First-principles data

With PBEsol on r2SCAN+rVV10 geometries, we obtain for a wurtzite GaN (0001) slab model (space group P63mc, 6 cation layers, no substrate) (adsorption of OH⁻ at the positive polar face and H⁺ at the opposite face, each at an areal density of 1 per 35 Å², 2×2 cell) (remark: not checked against measurements; unsure, as the film's gap is nearly or fully closed in r2SCAN+rVV10; without spin, though a triplet is lower in r2SCAN+rVV10; it may have no barrier to the lower form; sensitive to the arrangement of H; only metastable) a vacuum level difference between the polar faces (positive minus negative) of -2.25 eV.

With r2SCAN on r2SCAN+rVV10 geometries, we obtain for a free-standing (011) slab of polar orthorhombic (Pca21) ZrO2 with 8 cation layers (polar axis: c, biaxial strain: -1.5%, adsorbates: none) (remark: not checked against measurements; it may have no barrier to the lower form; only metastable) a vacuum level difference between the polar faces (positive minus negative) of -1.77 eV.

With r2SCAN+rVV10, we obtain for a wurtzite ZnO (0001) slab model (space group P63mc, 6 cation layers, no substrate) (cell: 2×2, cell area: 36 Å², adsorbates per cell: 4 × (Cl⁻ on positive face + H⁺ on negative face)) (remark: not checked against measurements; some molecules are loosely bound and turn easily; sensitive to the arrangement of H) a vacuum level difference between the polar faces (positive minus negative) of 3.14 eV.

With r2SCAN on r2SCAN+rVV10 geometries, we obtain for a free-standing (101) slab of polar orthorhombic (Pca21) HfO2 with 8 cation layers (c as the polar axis, uptake of 3 HF per surface in a 36 Å² cell) (remark: not checked against measurements; it may have no barrier to the lower form; sensitive to the arrangement of H; only metastable) a vacuum level difference between the polar faces (positive minus negative) of -2.46 eV.